short-circuited W(110)/HfO2(001)/W(110) capacitor with a polar Pca2_1 film, 8 cation planes thick, bcc W strained to fit the film, abrupt single-domain model, polarization counted from cubic fluorite, with 1/2 O added and 1/2 H added for each outermost cation at its top interface, polarized away from the top interface, at the interface that the polarization points toward by r2SCAN+rVV10 (remark: not checked against measurements) => areal density of O(film)–W(electrode) contacts 8.9 per nm², min. contact length (film O to electrode W) 2.02 Å, ⟨d⟩ of O(film)–W(electrode) contacts 2.10 Å, areal density of Hf(film)–W(electrode) contacts 30.6 per nm², min. contact length (film Hf to electrode W) 2.82 Å, ⟨d⟩ of Hf(film)–W(electrode) contacts 3.28 Å